Crystal, Case, Theory, Remark, E_detach (one atom to an isolated adatom) [eV]
4-atom platinum nucleus on clean TiN(111) (Ti-terminated), "lowest-energy geometry found, no chemical reaction with the support", r2SCAN+rVV10, "this method missed its lab check; a larger cell may hold a lower, longer shape; the program warned about an electronic state; the slab's magnetism may be an artefact", 0.28
Ti_4 cluster supported on a WSe2 monolayer, "lowest-energy geometry found, no chemical reaction with the support", r2SCAN+rVV10, this method missed its lab check; rests on an intact structure that is metastable against reacting with the surface, 1.51
"a 3-atom W cluster on bare Si(100), with buckled dimers (p(2×2))", "lowest form found, unreacted with the surface", rev-vdW-DF2, the same calculation in r2SCAN+rVV10 missed its lab check; may include a change of the surface itself; an atom lies within the surface; rests on an intact structure that is metastable against reacting with the surface; a cluster reacted with the surface in this method; the flat form isn't level, 1.32
6-atom cobalt nucleus on the clean distorted cubic TaN(100) surface, "lowest-energy geometry found, no chemical reaction with the support", PBEsol, "the same calculation in r2SCAN+rVV10 missed its lab check; the program warned about an electronic state; a soft, vacancy-free slab, unlike the real crystal; the flat form isn't level", 0.85